Calculated properties

Compound, Symmetry, System, experimental value, Theory, Heat of formation [eV per atom]
Ba4SrO4, I4mm, -, -, r2SCAN, -2.41
diaspore (AlO(OH)), Pnma, -, "formation enthalpy = -1001.3 kJ/mol (diaspore, 298.15 K)", r2SCAN, -2.50
CeV4O12, P4/nbm, -, -, r2SCAN, -2.70
AcGe, Cmcm, -, -, r2SCAN, -0.80
Cd2InAsS2, Pmn21, -, -, HSE06, -0.62
CdZnI4, P-43n, -, -, r2SCAN, -0.70
CuAuGaAlTe4, I-4, -, -, r2SCAN, -0.33
BaScO3, Pm-3m, -, -, r2SCAN, -3.05
Fe4CoNi2, R-3m, -, -, r2SCAN, -0.06
MgIn4, P-3m1, -, -, r2SCAN+rVV10, -0.03
Fe2AlSb3O12, Cmmm, -, -, r2SCAN+U, -1.92
diindium trioxide, P42cm, non-spin-polarized, "In2O3 (C-M2O3 type, Ia-3): formation enthalpy = -926 kJ/mol (298 K)", r2SCAN, -1.81
Mo6O3Br8, Pm-3m, -, -, r2SCAN, -0.92
Ca5CuO6, C2/m, -, -, r2SCAN+U, -2.81
AuInSnTe4, I-4, -, -, r2SCAN, -0.26
ZnGa2SnAs4, I-42m, -, -, r2SCAN, -0.35
trizinc tellurate, R-3, -, -, r2SCAN, -1.44
ZnInPTe, R3m, -, -, r2SCANh, -0.50
MgBe3Te4, C2, -, -, r2SCAN+rVV10, -0.56
Ba3Be4Si4B4O21, Pc, -, -, r2SCAN, -3.03
LaAcO2Te, Cmcm, -, -, r2SCAN+rVV10, -3.33
Cs6ZnTl6Ge6, R-3m, -, -, r2SCAN, -0.17
Mg4RhAu6Ga6, Im-3m, -, -, r2SCAN, -0.43
MgSnN2, Pna21, -, -, r2SCAN+rVV10, -0.56